Calculated properties

1. CrIr2Zn (P4/mmm), neutral H interstitial, 32-atom cell, from the pure elements: MACE-MPA-0 (machine-learned potential) defect formation energy 0.2 eV
2. RbCrSnSe4 (Pm), Bi substituting for Sn, 1 in 4: PBEsol+DMFT largest lasting moment of a d shell in the paramagnet 3.183 μB, largest instantaneous moment of a d shell 3.405 μB
3. AsTe2 (P-3m1), (10-11) surface, 15.0 Å film: DFT-PBEsol surface energy 0.4 J/m2
4. MgLaNi₂Si₂ (P-3m1): DFT-HSE06 calculated band gap 0.0 eV